First-principles data

Q: What does DD-PBE0 on r2SCAN geometries give for an excess W atom dissolved in P-doped SiO2 glass with P:Si of 1:8 (E_F − E_VBM = E_g/2) (remark: not checked against measurements; the glass is a bond-switching model; no lower charge was tried)?
A: The ground-state charge state is 0.00 e.

Task: estimate the DD-PBE0 on r2SCAN geometries result for an added silver atom in sp²-hybridized amorphous BN (E_F − E_VBM = E_g/2) (remark: not checked against measurements; the glass is a bond-switching model; the cell was lower at charge 0, which isn't counted).
Answer: ground-state charge state 1 e

Task: estimate the HSE06 on r2SCAN geometries result for Ag_Si at a Lomer edge dislocation in cubic elemental silicon (Fd-3m, #227) (Burgers vector 1/2⟨110⟩, line along ⟨110⟩, glide plane (001), core structure: 5/7 ring, one defect per 15.4 Å of line) (remark: not checked against measurements; the crystal between the cell's cores is strongly sheared).
Answer: thermodynamically stable defect charge state at the core, midgap Fermi level -1 e, thermodynamically stable defect charge state in bulk, midgap Fermi level 0.00 e, ε(0/-1) − E_VBM,bulk at the core 0.38 eV, ε(-1/-2) − E_VBM,bulk at the core 0.80 eV, charge transition level ε(+1/0) in the bulk, relative to the VBM 0.16 eV and charge transition level ε(0/-1) in the bulk, relative to the VBM 0.78 eV

Q: What does HSE06 on r2SCAN geometries give for interstitial Ag at the Te core of the Frank partial of interstitial type in CdTe (F-43m) (Burgers vector 1/3⟨111⟩, line along ⟨110⟩, fault plane (111), lowest core structure found, one defect per 18.5 Å of line) (remark: not checked against measurements)?
A: The thermodynamically stable defect charge state at the core, midgap Fermi level is 1 e and the thermodynamically stable defect charge state in bulk, midgap Fermi level is 1 e.

Q: What does HSE06 on r2SCAN geometries give for As-site P in the core of the 90° As-core Shockley partial in cubic gallium monoarsenide (F-43m, #216) (Burgers vector 1/6⟨112⟩, line along ⟨110⟩, glide plane (111), core structure: glide set, with the double-period reconstruction, one defect per 16.0 Å of line) (remark: not checked against measurements)?
A: The thermodynamically stable defect charge state at the core, midgap Fermi level is 0.00 e, the thermodynamically stable defect charge state in bulk, midgap Fermi level is 0.00 e and the ε(0/-3) − E_VBM,bulk at the core is 0.96 eV.

Q: What does PBEsol on r2SCAN geometries give for an extra Ir atom in amorphous SiOₓ with x = 1.75 (E_F − E_VBM = E_g/2) (remark: not checked against measurements; the glass is a bond-switching model; no lower charge was tried)?
A: The ground-state charge state is -1 e.

Q: What does DD-PBE0 on r2SCAN geometries give for a single interstitial Ir atom in a-WO3 (E_F − E_VBM = E_g/2) (remark: not checked against measurements; a learned potential made the glass)?
A: The ground-state charge state is 3 e.

Task: estimate the HSE06 on r2SCAN geometries result for Si interstitial at the Si-core 90° basal Shockley partial dislocation in hexagonal carborundum (P6_3mc, #186) (4H polytype, Burgers vector 1/3⟨1-100⟩, line along ⟨11-20⟩, glide plane (0001), core structure: glide set, with the single-period reconstruction, one defect per 12.3 Å of line) (remark: not checked against measurements).
Answer: thermodynamically stable defect charge state at the core, midgap Fermi level 0.00 e, thermodynamically stable defect charge state in bulk, midgap Fermi level 2 e, ε(+2/0) − E_VBM,bulk at the core 1.44 eV, ε(0/-1) − E_VBM,bulk at the core 1.78 eV, ε(-1/-2) − E_VBM,bulk at the core 2.48 eV and charge transition level ε(+3/+2) in the bulk, relative to the VBM 0.87 eV